DFT (PBEsol) gives Nb5Cr4Al (space group P4/mmm) a density of electronic states g(E) within roughly 0.4 eV on either side of the Fermi level of 0.918 states/eV per atom.
rSCAN gives Ga at the B position (GaB) in AlB2-type scandium diboride (1/16 substitution) a density of electronic states g(E) within roughly 0.4 eV on either side of the Fermi level of 0.291 states/eV per atom.